First-principles data

compound, space group, system, theory, remark, result
RhNi3Al4, P4/mmm, "(110) surface, 8.2 Å film", DFT-r2SCAN, -, D(E) averaged from about 0.2 eV below to about 0.2 eV above E_F 0.512 states/eV per atom
CuIn₃(010) surface, P2₁/m, 15.8 Å thick film, DFT-r2SCAN, -, D(E) averaged from about 0.2 eV below to about 0.2 eV above E_F 0.371 states/eV per atom
W₂Mo₂Co(010) surface, Cm, 9.4 Å thick film, DFT-PBEsol, doubtful, D(E) averaged from about 0.2 eV below to about 0.2 eV above E_F 0.933 states/eV per atom; spin polarisation in the vicinity of the Fermi level 0.54 %; maximum local spin moment 1.063 μB
HT-TiPtGe(010) surface, -, 5.8 Å thick film, DFT-PBEsol, -, D(E) averaged from about 0.2 eV below to about 0.2 eV above E_F 1.061 states/eV per atom
BaRh₂GeP, -, "thin film exposing the (100) face, thickness of about 8 Å, with substitution of the outermost Rh by Co", GAM, -, D(E) averaged from about 0.2 eV below to about 0.2 eV above E_F 0.433 states/eV per atom
NbPd₇(100) surface, I4/mmm, 5.9 Å thick film, r2SCAN+SOC, -, D(E) averaged from about 0.2 eV below to about 0.2 eV above E_F 0.834 states/eV per atom
BaScSn, P4/nmm, "(100) surface, 5.0 Å film", EV93, -, D(E) averaged from about 0.2 eV below to about 0.2 eV above E_F 1.779 states/eV per atom
MnPt₇Si₂, I4/mmm, -, r2SCAN+rVV10, not the ground state, D(E) averaged from about 0.2 eV below to about 0.2 eV above E_F 0.407 states/eV per atom; spin polarisation in the vicinity of the Fermi level -6.02 %; maximum local spin moment 4.237 μB
SrPd2In, R-3m, -, HSE12s+SOC, -, D(E) averaged from about 0.2 eV below to about 0.2 eV above E_F 0.418 states/eV per atom
B19′ NiTi(100) surface, -, 11.3 Å thick film, DFT-PBEsol, -, D(E) averaged from about 0.2 eV below to about 0.2 eV above E_F 0.918 states/eV per atom
RhPt₈Pd₂(100) surface, C2/m, 13.6 Å thick film, HSE12s, -, D(E) averaged from about 0.2 eV below to about 0.2 eV above E_F 1.033 states/eV per atom
Mo₄Cr₅, I4/mmm, -, DFT-PBEsol, -, D(E) averaged from about 0.2 eV below to about 0.2 eV above E_F 0.710 states/eV per atom; Hill shear modulus 123.8 GPa; Hill Young's modulus E_H 322.5 GPa; C11 486.6 GPa; C12 164.0 GPa; C13 166.8 GPa
TaSn₃S₈, C2/m, "two-dimensional structure, 2-layer", r2SCAN+D3(BJ), -, D(E) averaged from about 0.2 eV below to about 0.2 eV above E_F 0.142 states/eV per atom
CoAuCu₄Sn₆(101̄0) surface, P3̄m1, 3.5 Å thick film, HISS, -, D(E) averaged from about 0.2 eV below to about 0.2 eV above E_F 0.315 states/eV per atom; spin polarisation in the vicinity of the Fermi level 14.63 %
Nb₂WS₄Se₂, Cm, "two-dimensional structure, 2-layer", r2SCAN+D3(BJ), -, D(E) averaged from about 0.2 eV below to about 0.2 eV above E_F 0.630 states/eV per atom
RuRh2Pd, P4/mmm, "(110) surface, 5.7 Å film", DFT-PBEsol, doubtful, D(E) averaged from about 0.2 eV below to about 0.2 eV above E_F 1.213 states/eV per atom